Calculated properties

formula  symmetry  method  result
LiHgCO3  P-1  r²SCAN, on the structure from HSE06, of the electrons alone, at long wavelengths  refractive index in r2SCAN 1.810; birefringence in r2SCAN 0.271
WRuB2  Amm2  DFT-r2SCAN  net moment 0.00 μB/atom
Ir₂Bi₃I₃  R32  rev-vdW-DF2  net moment 0.00 μB/atom
CuPd₂Mg  I4/mmm  isotropic Eliashberg theory in PBEsol  superconducting temperature by isotropic Eliashberg theory 0.0 K
SrAu4  Cmmm  r²SCAN+rVV10  density 12.73 g/cm³; cohesive energy 3.84 eV/atom; states at Fermi level 0.335 per eV per atom
Hg₂Si₂O₅  C2  r²SCAN, on the structure from HSE06, of the electrons alone, at long wavelengths  refractive index in r2SCAN 1.721; birefringence in r2SCAN 0.387
AlNaS₂  I4/mcm  DFT-r2SCAN  density 2.37 g/cm³; energy above competing phases 44 meV/atom; cohesive energy 4.02 eV/atom
P₂O₃S₂  Ccc2  r²SCAN+rVV10  net moment 0.00 μB/atom